Calculated properties

Task: estimate the rev-vdW-DF2 result for SiI3 on the Co/Si-terminated (110) surface of CoSi2 (remark: some starts fell apart, so it may be short-lived).
Answer: shortest I–Co bond length between adsorbate and surface 2.63 Å, shortest Si–Co bond length between adsorbate and surface 2.20 Å, shortest Si(adsorbate)–Si(surface) bond length 2.81 Å, shortest I–Si bond length between adsorbate and surface 2.99 Å and largest I-Si bond length inside the adsorbate 2.72 Å